Simulation summary

We ran RPBE on r2SCAN geometries on Ga impurity in NbN (niobium nitride) [P-6m2] (rich limits from the elemental reference phases or the onset of spontaneous vacancy formation, neglecting secondary compound phases) (remark: the same calculation in r2SCAN missed its lab check) and found that its activation energy for Nb-vacancy-mediated diffusion at equilibrium under Nb-rich conditions, referenced to the most stable site is 5.18 eV, its equilibrium Ea for N-vacancy-assisted diffusion from the ground-state site, Nb-rich is 5.60 eV, its equilibrium Ea for Nb-vacancy-assisted diffusion from the ground-state site, N-rich is 3.27 eV and its activation energy for N-vacancy-mediated diffusion at equilibrium under N-rich conditions, referenced to the most stable site is 11.33 eV.

When Ta impurity in NbSi2 (niobium silicide) [P6222] (rich limits from the elemental reference phases or the onset of spontaneous vacancy formation, neglecting secondary compound phases) is calculated with optB86b-vdW on r2SCAN geometries (remark: the same calculation in r2SCAN missed its lab check; this route is in doubt), the activation energy for Nb-vacancy-mediated diffusion at equilibrium under Nb-rich conditions, referenced to the most stable site is 8.49 eV and the equilibrium Ea for Nb-vacancy-assisted diffusion from the ground-state site, Si-rich is 6.89 eV.

When Ge impurity in Nb4N3 (niobium nitride) [I4/mmm] (rich limits from the elemental reference phases or the onset of spontaneous vacancy formation, neglecting secondary compound phases) is calculated with optB86b-vdW on r2SCAN geometries (remark: the same calculation in r2SCAN missed its lab check), the activation energy for Nb-vacancy-mediated diffusion at equilibrium under Nb-rich conditions, referenced to the most stable site is 5.12 eV and the equilibrium Ea for Nb-vacancy-assisted diffusion from the ground-state site, N-rich is 3.11 eV.